r2SCAN+D4 run on rhombohedral Bi2Sb2Te3 (R-3m) finished: ρ = 7.30 g/cc, energy relative to the most stable decomposition products = 16 meV/atom, D(E_F) = 0.02 per eV per atom
r2SCAN+rVV10 run on hexagonal CuBa2P (P63/mmc) finished: layer exfoliation energy = 22.7 meV/Å², E_exf (no vdW term) = 17.1 meV/Å²
HSEsol run on monoclinic Pd8LiCs15I16Cl32 (Cm) finished: ρ = 4.25 g/cc, energy relative to the most stable decomposition products = 16 meV/atom
r2SCAN run on orthorhombic CoFeHfScSi2 (Pmn21) finished: max. atomic moment = 1.42 Bohr magnetons, saturation magnetization = 0.00 T, unsigned degree of spin polarisation at E_F = 0.00 %, energy by which FM order is favored over the best competing order = -51 meV per magnetic atom
r2SCAN run on NiAs-type PtSb (P63/mmc), (10-10) surface finished: molecular H2S adsorption energy (DFT, r2SCAN) = -0.15 eV
r2SCAN run on tetragonal Ta8TiN (P4/nmm) finished: bulk modulus B = 207 GPa
r2SCAN run on rhombohedral Sc4Sr3O9 (R3), neutral oxygen monovacancy, O-rich limit finished: formation energy = 6.5 eV
r2SCAN run on monoclinic Al3W(100) (C2/m) finished: specific surface energy = 2.0 J/m²
RPBE against the same mixture relaxed again run on Li9Co8Al19 (P-31m), compare: mixture finished: RPBE reaction energy for formation from the competing phases = 31 meV/atom
r2SCAN+U run on CrV3MoO12 (C2) finished: shear modulus = 52 GPa, Young's modulus = 126 GPa
r2SCAN run on rhombohedral Mo6US8 (R-3) finished: net magnetization = 0.0 μB per atom
r2SCAN+rVV10 run on triclinic GdMg3BeB7F32 (P1) finished: bulk modulus B = 34 GPa
a fit to the RPA's screening (on r2SCAN's bands) run on monoclinic AgScInO4H (P21/m) finished: inverse screening radius = 1.37 Å⁻¹
r2SCAN+rVV10 run on monoclinic InPtZn37CuTe40 (Pm) finished: calculated E_g = 0.2 eV
r2SCAN run on orthorhombic NbUB2 (Cmcm) finished: max. atomic moment = 1.90 Bohr magnetons, saturation magnetization = 0.00 T, unsigned degree of spin polarisation at E_F = 0.00 %, energy by which FM order is favored over the best competing order = -38 meV per magnetic atom
r2SCANh run on Al3TiN4 (Pmn21) finished: E_f = -1.5 eV per atom
r2SCAN+rVV10 run on trigonal W2InTlO8 (P-3m1) finished: bulk modulus B = 44 GPa
r2SCAN+U run on orthorhombic TiRhGdO5 (Pbam) finished: bulk modulus B = 176 GPa
r2SCAN run on rhombohedral TiHf2KN4 (R-3m) finished: E_f = -1.6 eV per atom
r2SCAN run on orthorhombic Co4Ge3As(011) (Pmn21) finished: specific surface energy = 1.7 J/m²
r2SCAN+rVV10 run on orthorhombic AlSr3Sb2P (Cmce) finished: ρ = 4.24 g/cc, energy relative to the most stable decomposition products = 13 meV/atom, cohesive energy (E_coh) = 3.82 eV per atom
r2SCAN+U run on rhombohedral VNi15Si8O32 (R-3m) finished: cell volume per atom = 9 A^3/atom
r2SCAN+rVV10 run on Ag4Sn7Se16 (R-3m) finished: shear modulus = 15 GPa, Young's modulus = 39 GPa
HSE06 run on monoclinic Cu3Ga7Al4N4H12Se18 (C2) finished: calculated smallest valence-to-conduction band separation at the same k-point = 1.47 eV